DFT results

At the r²SCAN+rVV10 level, orthorhombic Ba$_{3}$AlAs$_{3}$ (space group #62) shows a m$_{h}$* (∥ b) of 0.53 mₑ, a hole eff. mass (c direction) of 1.8 mₑ and a hole effective mass along the a axis of 6.5 mₑ.